Simulation summary

We ran DFT (PBEsol) on Cd3ZnSe2Te2 [R3m] and found that its isotropic shear modulus μ (Hill approximation) is 16.68 GPa, its Young's modulus (Voigt–Reuss–Hill average) is 44.89 GPa, its second-order elastic constant C11 is 74.78 GPa, its second-order elastic constant C12 is 36.62 GPa and its second-order elastic constant C13 is 33.23 GPa.
We ran SevenNet-0 (machine-learned potential) on tetragonal Ti2Nb2WRu3 [P4mm, #99] and found that its isotropic shear modulus μ (Hill approximation) is 35.52 GPa, its Young's modulus (Voigt–Reuss–Hill average) is 100.8 GPa, its second-order elastic constant C11 is 262.1 GPa, its second-order elastic constant C12 is 185.5 GPa, its second-order elastic constant C13 is 186.0 GPa and its second-order elastic constant C33 is 235.3 GPa.